First-principles data

We ran GGA-PBEsol on Ta₄C₂PS in P6̄m2 (at the lattice parameters of V₄C₂PS) and found that its density of states within about 0.2 eV of the Fermi level is 0.336 states/eV per atom. We ran r2SCAN-L on WPt₄Al₃ in P4/mmm and found that its formation energy is -0.67 eV per atom. We ran r2SCAN meta-GGA on chalcopyrite ZnGeP₂ ([100]–[001] shear strain: +3.38%) and found that its energy relative to the unstrained cell is 5.051 meV/atom and its shear stress is 2.407 GPa. When MgAgInSe₃ in Cm is calculated with GGA-PBEsol, the volume is 26.9 Å³ per atom. When Mg₄HgO₅ in I4/m is calculated with rSCAN (remark: doubtful: it includes the strain energy of another functional's geometry), the formation energy is -2.38 eV per atom. We ran PET-OMAD-S (machine-learned potential) on CuAl2-type In₂Cu in I4/mcm and found that its formation energy is -0.01 eV per atom. We ran HSE06 hybrid DFT on LuZrGe in P4/nmm (at the lattice parameters of ScZrGe) and found that its density of states within about 0.2 eV of the Fermi level is 0.437 states/eV per atom. When Zn₂HgAsI₃ in Pm is calculated with PET-OMAD-S (machine-learned potential), the formation energy is -0.43 eV per atom. When NaSrP in R3̄m is calculated with GW (G₀W₀@r2SCAN), the theoretical band gap is 1.83 eV. We ran SevenNet-l3i5 (machine-learned potential) on Cd₃Zn₂SSe₄ in R3m and found that its bulk modulus is 50 GPa. We ran MACE-MPA-0+D3(BJ) (machine-learned potential) on HfOHI in R-3m and found that its bulk modulus is 49 GPa. When AlGa₂SbO₇ in Cm is calculated with GGA-PBEsol (remark: without LO-TO splitting), the highest zone-center phonon is 906 cm⁻¹. We ran BEEF-vdW on PtN₂O₂ in R3̄m and found that its volume is 15.1 Å³ per atom. We ran SevenNet-0+D3(BJ) (machine-learned potential) on HfZr3F8 in R3m and found that its bulk modulus is 83 GPa. We ran GGA-PBEsol on Si₄C₃Ge in I4̄2m (uniaxial [110] strain of -0.5%) (remark: without LO-TO splitting) and found that its highest zone-center phonon is 738 cm⁻¹. When MgHfPtZn in F-43m (at 5 GPa) is calculated with r2SCAN meta-GGA, the theoretical band gap is 0.00 eV. We ran GGA-PBEsol on La₃SnO in Imm2 and found that its formation energy is -1.49 eV per atom. We ran GGA-PBEsol on Sc3In2Al2N7 in R-3m and found that its formation energy is -1.15 eV per atom. We ran r2SCAN meta-GGA on Ga2Te3 in Cc and found that its volume is 32.1 Å³ per atom. We ran DFT-LDA on YZrSn in P4/nmm (on the lattice of YZrBi) and found that its density of states within about 0.2 eV of the Fermi level is 0.869 states/eV per atom. When Na2Ga2Se3Te in C2 is calculated with GGA-PBEsol, the lowest optical phonon at the zone centre (negative if imaginary) is 41.32 cm⁻¹, the mean electronic relative permittivity is 6.015 and the long-wavelength refractive index (mean over directions) is 2.453. We ran HSE12s on Ag₂HgGeS₂Se₂ in Fmm2 and found that its theoretical smallest direct gap is 0.953 eV. When In₃Ga₂As₂Bi₃ in R3m is calculated with PET-MAD-S 1.6+D3(BJ) (machine-learned potential), the volume is 31.2 Å³ per atom. When LaSc₄ in I4/mmm (uniaxial [001] strain of +1.2%) is calculated with M11-L, the density of states within about 0.2 eV of the Fermi level is 1.753 states/eV per atom. We ran GGA-PBEsol on Tl₄Bi in P3̄m1 and found that its lowest optical phonon at the zone centre (negative if imaginary) is 20.35 cm⁻¹. When NaNbS₃ in Amm2 is calculated with r2SCAN meta-GGA, the lowest optical phonon at the zone centre (negative if imaginary) is -46.66 cm⁻¹. We ran HISS on Sc2SnP in R-3m and found that its density of states within about 0.2 eV of the Fermi level is 0.281 states/eV per atom, its mean Fermi velocity is 6.344 10⁵ m/s, its shear modulus (Hill average) is 46.42 GPa, its Young's modulus (Hill average) is 117.9 GPa, its elastic constant C11 is 140.8 GPa and its elastic constant C12 is 46.55 GPa. We ran HSE06 hybrid DFT on Pd₅Sn in C2/m and found that its formation energy is -0.51 eV per atom. We ran optPBE-vdW on La₄SeO₃ in Pm3̄m and found that its volume is 20.8 Å³ per atom. We ran PET-OMat-S (machine-learned potential) on Ni₅Ag₃ in Cmmm (remark: without LO-TO splitting) and found that its highest zone-center phonon is 243 cm⁻¹. We ran HSE06 hybrid DFT on Li2MgZnH6 in R3 and found that its hole mass (harmonic mean over directions) is 1.516 m_e, its shear modulus (Hill average) is 30.83 GPa, its Young's modulus (Hill average) is 75.31 GPa, its highest zone-centre vibration of the computed cell is 1471 cm⁻¹, its Poisson's ratio (Hill average) is 0.221 and its longitudinal speed of sound in a polycrystal is 6.479 km/s. We ran r2SCAN meta-GGA on Al₂PSb in R3m (at a pressure of 2 GPa) and found that its volume is 24.1 Å³ per atom.